DFT results

r2SCAN+rVV10 predicts that an O atom (bonded to 3 Ta of the surface; one of 3 alike) of reacted RuO4 (split into ORu (on Ta) and 3 × O (on Ta)) on bare Ta(110) (coverage 0.81 per nm²) (remark: other products may be lower) has a minimum O–Ta bond distance to the substrate of 2.01 Å, a longest adsorbate–surface O–Ta bond of 2.13 Å and a Δz above the uppermost heavy atom of the adsorbate-free surface of 1.2 Å.